Simulation summary

When CrPt7 in Fm-3m is calculated with DFT (r2SCAN), the bulk modulus B is 253 GPa.

When BMg2Pd2Pt4 in I4/mmm, No. 139 is calculated with PET-OMat-S (machine-learned potential), the bulk modulus B is 168 GPa.